DFT results

Crystal; Space group; System; Functional; Remark; Surface energy per unit area [J m-2]; experimental value
α-LiFeO2-type lithium indium oxide; -; (100) slab, 10.8 Å thick film; PBEsol; -; 0.80; -
TaW; Cmme, orthorhombic; (010) slab, 11.5 Å thick film; r2SCAN; -; 2.96; -
TiMoN2; P-3m1, trigonal; (10-10) slab, 7.4 Å thick film; PBEsol; doubtful: it includes the strain energy of another functional's geometry; 2.34; -
CoRu; P4/mmm; (110) surface, 3.6 Å film; MACE-MPA-0 (machine-learned potential); -; 2.31; -
EuGe2-type calcium disilicide; -; (11-20) slab, 7.8 Å thick film; PET-MAD-S 1.6 (machine-learned potential); -; 0.78; -
zirconium nitride; P63/mmc, hexagonal; (10-10) slab, 11.1 Å thick film; PBEsol; doubtful: it includes the strain energy of another functional's geometry; 1.76; -
CaF2-type nickel disilicide; -; (111) slab, 12.6 Å thick film; PBE; -; 0.98; -
BaTlSiH; P3m1, trigonal; (11-20) slab, 11.3 Å thick film; PBEsol; -; 0.72; -
ferric oxide; R-3c, rhombohedral; (0001) slab, 6.6 Å thick film; PBEsol; -; 1.44; Fe2O3 (haematite, R-3c): mean surface energy 1.357 J/m² (surface free energy in vacuo)
Ti3Nb; I4/mmm, tetragonal; (100) slab, 4.0 Å thick film; SevenNet-0 (machine-learned potential); -; 1.63; -
tungsten diphosphide; C2/m, monoclinic; (100) slab, 7.4 Å thick film; PBEsol; -; 1.82; -
ZrMoN2; P-6m2, hexagonal; (11-20) slab, 8.9 Å thick film; PBEsol; -; 1.80; -